formula & case & theory & remark & reacting W-F distance at the transition state (shorter of two) [Å] & reacting W-F distance at the transition state (longer of two) [Å] & reacting W-W distance at the transition state [Å] \\
\hline
clean W(110) surface & reaction WF6 → WF5* + F* at a full inhibitor layer of bis(dimethylamino)dimethylsilane (bound by SiMe2(NMe2)2 → SiC4H12N* + C2H6N*; 1.3 per nm²), 1.48 nm² periodic slab model & r2SCAN+rVV10 & the inhibitors move aside, over an unknown barrier & 2.19 & 2.64 & 2.80 \\